Simulation summary

bare Cu(111) vs. a-SiO2 (4.1 OH/nm²), initial uptake of (cyclopentadienyl)tris(dimethylamido)hafnium after the inhibitor trimethoxy(propyl)silane (100 Pa; a layer with a one-molecule gap in each cell wherever it stays), precursor at 10 Pa
functional: transition-state theory on r2SCAN+rVV10 (no better than guessing on published processes)
remark: this method missed its lab check on sticking probabilities; first steps on ideal surfaces, not a film's selectivity; one patch of a glass that a learned potential made; the slab has a lower form; this approach missed its lab check on selectivity; uptake on Cu(111) may be too high
log10 of the ratio of the uptake rate on Cu(111) to that on SiO2 at 150 °C: 0.0
log10 of the ratio of the uptake rate on Cu(111) to that on SiO2 at 250 °C: -0.1
log10 of the ratio of the uptake rate on Cu(111) to that on SiO2 at 350 °C: -0.8